[r2SCAN meta-GGA] wurtzite InAs (P6₃mc): frequency of the lowest Γ-point optical mode (negative values denote imaginary frequencies) = 42.02 1/cm
[MEAM (force field)] MnFeCo₂ (I-4m2) (remark: not the ground state): frequency of the lowest Γ-point optical mode (negative values denote imaginary frequencies) = 174.7 1/cm
[PET-OMat-S (machine-learned potential)] Mg2Zn2STe3 (Pmm2): frequency of the lowest Γ-point optical mode (negative values denote imaginary frequencies) = 43.29 1/cm
[DFT (PBEsol)] CoZn (P-6m2): frequency of the lowest Γ-point optical mode (negative values denote imaginary frequencies) = 134.7 1/cm
[DFT (PBE)] half-Heusler YPdBi (F-43m): frequency of the lowest Γ-point optical mode (negative values denote imaginary frequencies) = 120.9 1/cm
[r2SCAN meta-GGA] Ge₂SSe, 2D form (remark: doubtful: it relaxed to a cell whose proportions differ from the given one's by over 8%): frequency of the lowest Γ-point optical mode (negative values denote imaginary frequencies) = 82.66 1/cm
[DFT (PBE)] GaN, under biaxial strain of -1.5% in the (0001) plane: frequency of the lowest Γ-point optical mode (negative values denote imaginary frequencies) = 134.7 1/cm, direction-averaged optical dielectric constant = 5.906, polarization-averaged long-wavelength refractive index = 2.430; vs observed: unstrained GaN (hexagonal, P63mc): electronic permittivity = 5.35 (298 K); unstrained GaN (wurtzite, P63mc): refractive index = 2.5 (298 K, near band gap energy)
[PET-OMat-S (machine-learned potential)] InGaSe₂, 2D form, uniaxially strained in-plane by -1.6%, normal to a shortest lattice vector: frequency of the lowest Γ-point optical mode (negative values denote imaginary frequencies) = 41.07 1/cm